Calculated properties

GGA-PBEsol gives the (100) surface plane of SnSi3 [Pmma] (7.9 Å film, hydrogen-capped) a γ (relative to bulk and molecular H2) of 0.154 J/m^2.
DFT-LDA predicts that the (11-20) surface plane of hexagonal-diamond Ge (12.0 Å film, hydrogen-capped) (remark: doubtful: it includes the strain energy of another functional's geometry) has a γ (relative to bulk and molecular H2) of 0.193 J/m^2.
vdW-DF-cx predicts that the (110) surface plane of zinc blende SiGe (9.8 Å film, hydrogen-capped) has a γ (relative to bulk and molecular H2) of 0.306 J/m^2.
DFT-LDA gives the (110) surface plane of 3C-SiC [F-43m] (7.7 Å film, hydrogen-capped) a γ (relative to bulk and molecular H2) of -0.234 J/m^2.
PET-MAD-S 1.6 (machine-learned potential) predicts that the (111) surface plane of cubic diamond (C) (18.5 Å film, hydrogen-capped) has a γ (relative to bulk and molecular H2) of -0.774 J/m^2.
GGA-PBE gives the (001) surface plane of Si-I (10.9 Å film, hydrogen-capped) (remark: doubtful: it includes the strain energy of another functional's geometry) a γ (relative to bulk and molecular H2) of 0.456 J/m^2.
GGA-PBEsol predicts that the (11-20) surface plane of SiSn [P3m1] (8.5 Å film, hydrogen-capped) (remark: doubtful: the reference from which the result counts may be unsound) has a γ (relative to bulk and molecular H2) of 0.302 J/m^2.
GGA-PBEsol predicts that the (11-20) surface plane of SnGe [P6_3mc] (6.5 Å film, hydrogen-capped) has a γ (relative to bulk and molecular H2) of 0.407 J/m^2.